hcp Al (P6_3/mmc, No. 194), strained +5.4% in shear between [0001] and [11-20]
functional: DFT (PBEsol)
remark: doubtful: the k-mesh, or the interpolation on it, may be too coarse
strain energy per atom: 2.989 meV/atom
shearing stress (τ): 0.580 GPa